DFT results

formula & space group & functional & result \\
\hline
ZnCo4Sc5 & No. 123 & r2SCAN & logarithmic volume derivative of the magnetic moment 1.80; bulk modulus (K) 93.0 GPa \\
PtBa2O3 & No. 71 & r2SCAN & mean Bader charge on barium atoms 1.51 e; mean Bader charge on platinum atoms 0.70 e; mean Bader charge on oxygen atoms -1.24 e \\